Calculated properties

With PET-OMat-S (machine-learned potential), we obtain for the neutral point defect $\mathrm{v_{Se}}$ (6-fold site) in La3 Sc1 Se8 Sr3 in R$\bar{3}$m (30-atom cell, from the pure elements) a ΔE$_f$ of 4.83 eV. With LDA, we obtain for the neutral point defect $\mathrm{v_{Sn}}$ in O6 Pb1 Sn2 Sr1 in Imm2 (30-atom cell, from the pure elements) (remark: doubtful: it includes the strain energy of another functional's geometry) a ΔE$_f$ of 6.89 eV.